{"compound": "LiH3O2", "space_group": "C2/m", "method": "r2SCAN+D3(BJ)", "mean electron effective mass [electron masses]": 0.55}
{"compound": "InSbSSe2", "space_group": "P3m1", "system": "+0.5% uniaxial strain along [11-20]", "method": "r2SCAN+D3(BJ)", "lattice constant a [Å]": 3.942, "lattice constant c [Å]": 9.384, "density [g/cm³]": 5.588, "mean distance to the nearest neighbour [Å]": 2.717, "shortest distance from Sb to its first shell of neighbours [Å]": 2.746, "longest distance from Sb to its first shell of neighbours [Å]": 2.907}
{"compound": "KCuF₆", "space_group": "R3̄", "method": "hybrid DFT (HSE06)", "remark": "doubtful: two programs disagree under PBEsol", "lattice constant a [Å]": 7.579, "mean distance from the K site to its 12 nearest neighbours [Å]": 2.953}
{"compound": "Co4ZnAl3", "space_group": "P4/mmm", "system": "on the lattice of Co4ZnGa3", "method": "BEEF-vdW", "density of states within about 0.2 eV of the Fermi level [states/eV per atom]": 0.359}
{"compound": "WIr₂Co", "space_group": "P4/mmm", "method": "DFT (r2SCAN)", "formation energy [eV per atom]": -0.1}
{"compound": "Ti₃Mo₂C₂N₃", "space_group": "R3m", "method": "DFT-PBEsol", "density of states within about 0.2 eV of the Fermi level [states/eV per atom]": 0.434}
{"compound": "TaNb₂MoC₄", "space_group": "Cm", "system": "+3.6% shear strain between [100] and [010]", "method": "HSEsol", "calculated band gap [eV]": 0.0}
{"compound": "C₉H₅N", "space_group": "P1̄", "system": "at 1.5 GPa", "method": "AK13", "remark": "doubtful", "mean electron effective mass [electron masses]": 5.22}
{"compound": "TiNbCo₂Cu", "space_group": "Ama2", "method": "hybrid DFT (HSE06)", "formation energy [eV per atom]": 0.1}
{"compound": "ZnIn₂GeAs₄", "space_group": "I4̄2m", "method": "PBEsol0", "calculated smallest direct gap [eV]": 1.316}
{"compound": "GeHfO₃", "space_group": "Pm3̄m", "system": "at 6 GPa", "method": "MS-PBEl", "calculated smallest direct gap [eV]": 1.979}
{"compound": "Cd₂PtSn", "space_group": "Cmc2₁", "method": "DFT (r2SCAN)", "volume [Å³ per atom]": 21}